Compound, Symmetry, System, Method, Remark, Activation energy for diffusion with a frozen-in vacancy concentration [eV]
Ni2Si (dinickel silicide), Pnma, "copper diffusion by exchange with a vacancy, replacing nickel, paired with a nickel vacancy, b the shortest and c the longest axis", r²SCAN, this method missed its lab check, 1.14
OsAl, Pm-3m, "Mo migration by the vacancy mechanism, starting from Mo on Os's site and a vacancy of Os, whose lowest pair has Mo moved to Al's site", RPBE on r2SCAN geometries, the same calculation in r2SCAN missed its lab check; an upper bound, 2.53